## baddeleyite-type HfO<sub>2</sub>, nearest-neighbor F<sub>O</sub>–Ti<sub>Hf</sub> pair, charge 0, spin 1/2, on the O site with 3 Hf at a mean 2.08 Å, about C1 symmetry, nucleus: Hf with 7 O at 2.04 to 2.25 Å, 3.32 Å from the atom with the most spin
HSE06 hybrid DFT results
remark: hardly checked against measurements for such a metal; the isotropic part lacks core polarization
isotropic component of the ¹⁷⁷Hf hyperfine tensor: 5.87 MHz
¹⁷⁷Hf dipolar HFC A<sub>dip</sub> (A∥ = A<sub>iso</sub> + 2A_dip): 0.25 MHz